reaction chd* → cyclo[CH2CHCHCHCHCH]* + H* on Ru(0001) precovered with 1.9 chd per nm², 1.59 nm² cell, chd: 1,3-cyclohexadiene / harmonic transition-state theory on rev-vdW-DF2 (remark: this method missed its lab check on clean surfaces' barriers; any barrier to entering the layer is left out; may be too fast, as any rise to the separated fragments isn't counted) / base-10 logarithm of the reaction probability per incident gas molecule at 300 °C, if not blocked by the layer: 0.0
reaction Mo(CH2CHCH2)Cp(CO)2* → Mo(CH2CHCH2)(CO)2* + (Cp)* on Mo(110) precovered with 11.4 O per nm², slab area 1.75 × 10⁻¹⁴ cm² per cell / harmonic transition-state theory on r2SCAN+rVV10//rev-vdW-DF2 (remark: the same calculation in rev-vdW-DF2 missed its lab check on clean surfaces' barriers; the layer has a lower arrangement that the search missed; the layer rearranges into a higher form than its reference, and a lower one may exist; a lower path may have been missed; only an estimate, as no saddle converged; may be too fast, as any rise to the separated fragments isn't counted; DFT didn't follow the whole path) / base-10 logarithm of the reaction probability per incident gas molecule at 300 °C, if not blocked by the layer: -15.6
reaction Rh(cod)(Cp)* → Rh(Cp)* + cod* on Rh(211) precovered with 1.1 (Cp) per nm², 1.78 nm² cell, cod: 1,5-cyclooctadiene / harmonic transition-state theory on RPBE//rev-vdW-DF2 (remark: DFT didn't follow the whole path; may be too fast, as any rise to the separated fragments isn't counted) / base-10 logarithm of the reaction probability per incident gas molecule at 300 °C, if not blocked by the layer: -17.7
BH3* → BH2* + H* on Ir(111) with 2.5 Me-amd per nm², 1.61 nm² cell, Me-amd: N,N'-dimethylacetamidinate / harmonic transition-state theory on RPBE//rev-vdW-DF2 (remark: any barrier to entering the layer is left out; no saddle was found on the path; further bonds break past the saddle) / base-10 logarithm of the reaction probability per incident gas molecule at 300 °C, if not blocked by the layer: 0.0